Calculated properties

Compound, System, Theory, Remark, Result
"Se-for-N substitution at a threefold N bonded to three Al, close to the Al2O3-on-Al0.25Ga0.75N(0001) interface", "in the Al0.25Ga0.75N, 1.3 Å away from interface 2 with Al2O3, nitrogen face (000-1)", HISS, one site in one model; a metastable level in HSE06; the carrier is trapped on other atoms nearby; the same calculation in HSE06 missed its lab check, energy of the +1/0 transition level relative to the valence-band edge of Al0.25Ga0.75N 1.14 eV
an N vacancy near the interface of SiO2 on the polar faces of Al0.25Ga0.75N, "5.9 Å into the Al0.25Ga0.75N from interface 2, the N face, (000-1), of Al0.25Ga0.75N against SiO2, at a site bonded to 2 Al + 2 Ga", HISS, one site in one model; a metastable level in HSE06; not converged with the cell's size; an unsure charge correction; the same calculation in HSE06 missed its lab check, energy of the +3/+2 transition level relative to the valence-band edge of Al0.25Ga0.75N 1.49 eV; energy of the +2/+1 transition level relative to the valence-band edge of Al0.25Ga0.75N 1.52 eV